First-principles data

SCAN run on MoB4 in P63/mmc finished: N(E) within ~0.2 eV of EF = 0.127 states/eV per atom
OFR2 run on Ga3Sb2 in P-3m1, No. 164 finished: N(E) within ~0.2 eV of EF = 0.355 states/eV per atom
revTPSS run on InScB2Sb4 in I-42m, No. 121 finished: N(E) within ~0.2 eV of EF = 0.274 states/eV per atom
r2SCAN run on Ca2La4CoNi3 in Cm, No. 8, +1% (001) biaxial strain finished: N(E) within ~0.2 eV of EF = 0.813 states/eV per atom, E_strain = 1.218 meV per atom, mean biaxial stress (tension positive) = 0.731 GPa
PBEsol+SOC run on VAlO2 in R-3m, No. 166 finished: N(E) within ~0.2 eV of EF = 0.566 states/eV per atom
LDA (VWN) run on MgCuAl in Cmcm, No. 63 finished: N(E) within ~0.2 eV of EF = 0.285 states/eV per atom
PBEsol run on MgPdCuGa in F-43m finished: N(E) within ~0.2 eV of EF = 0.298 states/eV per atom, average electron speed at the Fermi level = 10.90 10⁵ m/s, arithmetic mean of the Voigt and Reuss shear moduli = 34.52 GPa, Young's modulus (Voigt–Reuss–Hill average) = 94.55 GPa, elastic stiffness constant C11 = 136.6 GPa, elastic stiffness constant C12 = 112.7 GPa
HISS+SOC run on Zr3AlC2N2 in P3m1, No. 156 finished: N(E) within ~0.2 eV of EF = 0.191 states/eV per atom
r2SCAN run on TiCoIrSn in I-4m2, No. 119 (remark: doubtful: the average over energy may be far from the value at the Fermi level itself, and can even change the other way) finished: N(E) within ~0.2 eV of EF = 0.423 states/eV per atom, average electron speed at the Fermi level = 2.022 10⁵ m/s
HSE06 run on Zr4FeNi in P4/mmm finished: N(E) within ~0.2 eV of EF = 0.468 states/eV per atom, electron spin polarization in an energy window around EF = -22.73 %, maximum atom-resolved spin moment = 2.810 μB
LDA run on In5Sn in Cmmm, No. 65 (remark: doubtful) finished: N(E) within ~0.2 eV of EF = 0.427 states/eV per atom
PBEsol run on HfAuCuZn in F-43m, No. 216 finished: N(E) within ~0.2 eV of EF = 0.358 states/eV per atom, average electron speed at the Fermi level = 5.955 10⁵ m/s, arithmetic mean of the Voigt and Reuss shear moduli = 24.38 GPa, Young's modulus (Voigt–Reuss–Hill average) = 69.42 GPa, elastic stiffness constant C11 = 161.9 GPa, elastic stiffness constant C12 = 146.9 GPa
LAK run on CaPdAl6 in P4/mmm, -1.6% biaxial strain in the (001) plane finished: N(E) within ~0.2 eV of EF = 0.266 states/eV per atom
r²SCAN+SOC run on Pt2B in P63/mmc, No. 194, [0001]–[11-20] shear strain: +1.12% finished: N(E) within ~0.2 eV of EF = 0.546 states/eV per atom, E_strain = -0.112 meV per atom, σ_shear = -0.158 GPa
LDA (VWN) run on WMo in P21/m, No. 11 finished: N(E) within ~0.2 eV of EF = 0.558 states/eV per atom, average electron speed at the Fermi level = 7.185 10⁵ m/s
r2SCAN run on ZrVNb2N4 in P3m1, No. 156, at the lattice parameters of ZrTaNb2N4 finished: N(E) within ~0.2 eV of EF = 0.274 states/eV per atom
PBEsol run on La3Pb2Ga in P-3m1, No. 164 finished: N(E) within ~0.2 eV of EF = 0.988 states/eV per atom
r2SCAN run on MgSc2In in Cmcm, No. 63 finished: N(E) within ~0.2 eV of EF = 0.711 states/eV per atom
optB88-vdW run on Sn3Ge2C in I-4m2, No. 119, ε_[001] = +2%, uniaxial finished: N(E) within ~0.2 eV of EF = 0.140 states/eV per atom
r2SCAN run on MoPt2Au2 in P-3m1, -1% uniaxial strain along [1-100] finished: N(E) within ~0.2 eV of EF = 0.798 states/eV per atom, E_strain = 0.853 meV per atom, uniaxial stress σ (positive in tension) = -1.269 GPa
AM05 run on CdZnPb2Sb4 in I-4, No. 82 finished: N(E) within ~0.2 eV of EF = 0.134 states/eV per atom
AM05 run on Cu2Si in R-3m, No. 166 finished: N(E) within ~0.2 eV of EF = 0.257 states/eV per atom
PBEsol+SOC run on Ir3Co in Pm-3m, No. 221 finished: N(E) within ~0.2 eV of EF = 1.372 states/eV per atom
r2SCAN run on ZrAgGa2 in P4/mmm, No. 123, -1.5% (001) biaxial strain finished: N(E) within ~0.2 eV of EF = 0.330 states/eV per atom, average electron speed at the Fermi level = 6.743 10⁵ m/s, E_strain = 5.136 meV per atom, mean biaxial stress (tension positive) = -3.025 GPa